Calculations on triclinic Bi4 Hg3 Sb2 [P-1, no. 2] with r2SCAN+rVV10 yield an excess of occupied over unoccupied states in the immediate vicinity of EF of -13.5 % and a density of states on the low-DOS side of the Fermi energy of 0.26 per eV per atom. With r2SCAN, we obtain for tetragonal S3 Si1 Y4 [I4/mmm, no. 139] an excess of occupied over unoccupied states in the immediate vicinity of EF of -9.1 % and a density of states on the low-DOS side of the Fermi energy of 0.29 per eV per atom. With r2SCAN, we obtain for shandite-type Rh3In2S2 an excess of occupied over unoccupied states in the immediate vicinity of EF of 22.5 % and a density of states on the low-DOS side of the Fermi energy of 0.33 per eV per atom.